Calculated properties

ZnAlCrSe4 (Imma) was studied in DFT-r2SCAN, where its magnetic moment equals 0.00 Bohr magnetons per atom.

Within r²SCAN+U, ordered ErW₀.₁₂₅Mo₀.₈₇₅O₃ (P1, triclinic) (remark: 4f moments left out) is found to have a magnetic moment of 0.00 Bohr magnetons per atom.

SnSO4 (Pnma) was studied in DFT-r2SCAN, where its magnetic moment equals 0.00 Bohr magnetons per atom.

Zn₂GaPN₄ (I4̄, tetragonal) was studied in DFT-r2SCAN, where its magnetic moment equals 0.00 Bohr magnetons per atom.